{"formula": "a-InGaZnO (In:Ga:Zn = 1:1:4)", "case": "In atom (neighbours O at 2.12, 2.13, 2.15, 2.22 and 2.46 Å; nearest metal Zn at 2.98 Å), defect-free, melt-quenched sample 1", "xc": "r2SCAN ΔSCF", "remark": "not checked against measurements; a learned potential made the glass", "EB(In 3d) − ⟨EB(In 3d, defect-free film)⟩ [eV]": 0.35}
{"formula": "amorphous InGaZnO4 (cooled at 270 K/ps)", "case": "In atom (neighbours O at 2.10, 2.15, 2.21, 2.26 and 2.29 Å; H at 1.85 Å; nearest metal In at 3.07 Å; 1.85 Å from the defect) at interstitial H (charge -1; as H on metal; nearest metals In at 1.8 Å, In at 1.9 Å, In at 2.6 Å, Zn at 3.2 Å and In at 3.6 Å)", "xc": "HSE06 ΔSCF on r2SCAN geometries", "remark": "not checked against measurements; a learned potential made the glass; usually not the lowest form at this charge; without the cell's charged background, about 0.2 eV higher per unit of positive charge", "EB(In 3d) − ⟨EB(In 3d, defect-free film)⟩ [eV]": 0.21}
{"formula": "a-InGaZnO (In:Ga:Zn = 2:2:1)", "case": "In atom (with a share of the trapped electrons; neighbours O at 2.15, 2.19, 2.20 and 2.20 Å; nearest metal Ga at 2.57 Å; 2.91 Å from the defect) at interstitial H (charge -1; as a hydroxyl; nearest metals Ga at 2.3 Å, In at 2.7 Å, Ga at 2.9 Å, In at 2.9 Å and Ga at 2.9 Å)", "xc": "r2SCAN ΔSCF", "remark": "not checked against measurements; a learned potential made the glass; metals trap two of the electrons, and in HSE06 such forms are almost never as stable as charge +1; without the cell's charged background, about 0.2 eV higher per unit of positive charge", "EB(In 3d) − ⟨EB(In 3d, defect-free film)⟩ [eV]": -0.35}
{"formula": "a-InGaZnO (In:Ga:Zn = 4:2:3)", "case": "In atom (neighbours O at 2.15, 2.16, 2.17, 2.30 and 2.31 Å; H at 1.85 Å; nearest metal Ga at 3.12 Å; 1.85 Å from the defect) at an O vacancy holding two H (charge 0; as two H on metals; the missing O was bonded to 4 In; nearest metals In at 2.1 Å, In at 2.2 Å, In at 2.6 Å, In at 2.6 Å and In at 3.3 Å)", "xc": "r2SCAN ΔSCF", "remark": "not checked against measurements; a learned potential made the glass", "EB(In 3d) − ⟨EB(In 3d, defect-free film)⟩ [eV]": 0.06}